Within r²SCAN+rVV10, monoclinic intermetallic Co5Ni2 in #12 (remark: doubtful: it includes the strain energy of another functional's geometry) is found to have a ΔHf of 0.0 eV per atom.
Within r2SCAN meta-GGA, tetragonal intermetallic Fe4PtPd2Ni3 in #99 is found to have an electronic DOS in a window of about ±0.4 eV centered on the Fermi energy of 0.773 states/eV per atom, a spin polarization around the Fermi energy of -56.56 % and a maximum atom-resolved spin moment of 3.202 μ_B.
Within DFT (PBEsol), the neutral In vacancy (V_In) (next to 4 As) in trigonal In2Al4As3Sb3 in #156 (48-atom cell) (remark: doubtful: the moment doesn't fit the electron count, so bands are partly filled on this k-mesh) is found to have a total spin magnetic moment of the cell of 1.222 μ_B and a maximum atom-resolved spin moment of 0.285 μ_B.
Within rVV10, a sheet of Nb2WS4Se2 in Cm (2 layers) is found to have a computed energy band gap of 0.0 eV.